Calculated properties

When A15 Ti3Ir (Pm-3n) (-3% biaxial strain in the (111) plane, other dimensions held) is calculated with PBE, the DOS near E_F (about ±0.2 eV) is 1.269 states/eV per atom, the total energy per atom referenced to zero strain is 35.03 meV atom⁻¹ and the avg. in-plane stress (+ = tension) is -12.29 GPa.

When CaPt5 (P6/mmm) is calculated with LDA, the DOS near E_F (about ±0.2 eV) is 0.574 states/eV per atom.